Computed values

We ran transition-state theory on PBEsol on a single Rh adatom at an A-type step on Rh(111) (remark: the same calculation in r2SCAN+rVV10 missed its lab check on barriers; the prefactor is assumed, and may be tenfold off) and found that its exchange rate per path for step descent at 25 °C is 57000 s⁻¹, its exchange rate per path for step descent at 100 °C is 1.9e+06 s⁻¹, its exchange rate per path for step descent at 250 °C is 1.1e+08 s⁻¹ and its exchange rate per path for step descent at 400 °C is 9.9e+08 s⁻¹. We ran transition-state theory on RPBE with r2SCAN+rVV10's prefactor on a single Cu adatom at an Ag-substituted B-type step of Cu(111), with every second edge atom replaced by Ag (remark: the same calculation in r2SCAN+rVV10 missed its lab check on barriers; the adatom is metastable, as it's lower once it enters or rearranges the surface; the added element's arrangement is assumed; the prefactor is assumed, and may be tenfold off; only a scale, as the barrier is under 3 kT) and found that its exchange rate per path for step descent at 250 °C is 1.3e+11 s⁻¹ and its exchange rate per path for step descent at 400 °C is 2.4e+11 s⁻¹. We ran transition-state theory on RPBE with PBEsol's prefactor on Ir/Ir(111), single adatom at an A-type step with alternating Ir and Mn edge atoms (remark: the same calculation in r2SCAN+rVV10 missed its lab check on barriers; the adatom is metastable, as it's lower once it enters or rearranges the surface; the added element's arrangement is assumed; the prefactor is assumed, and may be tenfold off; only a scale, as the barrier is under 3 kT) and found that its exchange rate per path for step descent at 400 °C is 1.5e+11 s⁻¹.